First-principles data

Within HSE06, K2CdBr2Cl2 (C2/m, #12) is found to have a volume of 31 Å³ per atom.

Cs4K3RbTe4 (cesium potassium rubidium telluride) (P-43m, #215) was studied in r2SCAN, where its highest zone-centre vibration of the computed cell equals 94.48 cm⁻¹ and its energy of mixing from CsRbTe and CsKTe in the F-43m structure equals 0.343 meV/atom.